DFT results

Compound  Symmetry  System  Method  min. optical phonon freq. at Γ (imag. as negative) [1/cm]
Zn₂Hg₄S₃Se₃  P3m1  -2.25% (0001) biaxial strain  r2SCAN meta-GGA  13.39